| formula | case | theory | remark | result |
|---|---|---|---|---|
| gas-phase dissociation InH(NMe3)⁺ → In(NMe3)⁺ + H | - | ωB97M-V//ωB97X-D3(BJ) | not checked against measurements | dissociation energy at 0 K 0.70 eV |
| gaseous MoF5 | name: molybdenum pentafluoride | CCSD(T)//ωB97X-D3(BJ) | not checked against measurements | adiabatic ionization energy 10.10 eV; vertical electron affinity 2.70 eV; adiabatic electron affinity 3.36 eV |
| α-cristobalite SiO2(101) surface with 4.9 single silanol groups per nm² | Si atom (in C4H11NSi; bonded to H and N, and to O of the surface) of the adsorbed product of the step O-SiH2(NEt2)* + H → O-SiH(NEt2)* + H2 (earlier: SiH2(NEt2)2 binds at O-H and loses NEt2 as HNEt2), areal coverage of 0.61 per square nanometer | r2SCAN+rVV10 | the product may have lower forms | bond length Si-H 1.50 Å; bond length Si-N 1.75 Å; bond length Si-O (to the surface) 1.64 Å; height above the adsorbate-free surface's top heavy atom 1.5 Å |
| CH2NCH2 adsorbed on Ni/Si-terminated NiSi(111) | - | rev-vdW-DF2 | this method missed its lab check | formation energy (against CH4(g), NH3(g) and H2(g)) 1.18 eV |
| reaction Pt(CH3C(O)CHC(CH2)O)* → Pt* + CH3C(O)CHC(CH2)O* on Si-terminated PtSi(011) (axes b < a < c) | - | rev-vdW-DF2 | this method missed its lab check | activation barrier from the adsorbed reactant 0.24 eV |
| clean (111) surface of platinum | reaction MoCp2H2 → MoH2(C5H5)* + C5H5* (MoCp2H2 = bis(cyclopentadienyl)dihydridomolybdenum), 1.07 nm² slab cell, gas phase at 10 Pa | transition-state theory on rev-vdW-DF2//r2SCAN+rVV10 | this method missed its lab check on sticking probabilities; a higher saddle may lie on the way; its electronic state is in doubt; the adsorbed molecule has a nearly broken bond; the path was followed in a higher electronic state | log10 of the net rate per site in s⁻¹, ignoring competing reactions (150 °C) 4.2; log10 of the net rate per site in s⁻¹, ignoring competing reactions (250 °C) 4.0; log10 of the net rate per site in s⁻¹, ignoring competing reactions (350 °C) 3.7; log10 of the net rate per site in s⁻¹, ignoring competing reactions (450 °C) 3.3 |
| β-Si3N4(0001) surface with 6.0 NH2 and 6.0 NH groups per nm² | N atom (in F4H2MoN; bonded to 2 H and Mo) of the adsorbed product of the step N-MoF5* + NH3 → N-MoF4(NH2)* + HF (earlier: MoF6 binds at N-H and loses F as HF), areal coverage of 0.67 per square nanometer | PBEsol ΔSCF on r2SCAN+rVV10 geometries | its lab check passed, but had no case like this; the product may have lower forms; less sure, as electrons probably drifted into a level that the hole pulls down | core-level N 1s binding energy (from the vacuum level of the adsorbate-free surface, calibrated to one measured line) 401.94 eV; core-level N 1s binding-energy shift (relative to the substrate's own line) 1.39 eV |
| gas-phase metathesis of ZrF4 with SiH3N(CH3)2 to form Zr(N(CH3)2)F3 and SiH3F | - | ωB97X-D3(BJ) | - | reaction entropy at 298 K and 1 bar 6.6 J/(mol K); zero-point contribution to the reaction enthalpy -1.3 kJ/mol |